r2SCAN+rVV10 run on HBr adsorbed on clean cubic TaN(100) (distorted), coverage 0.65 per nm², reacted: split into Br (on Ta) and H (on Ta), 1 Br-H bond opened (remark: the thin slab distorts; the surface is metastable, as it has a lower form) finished: QTAIM net charge on the adsorbate's original atoms = -1.10 e, ΔΦ_ads = 0.67 eV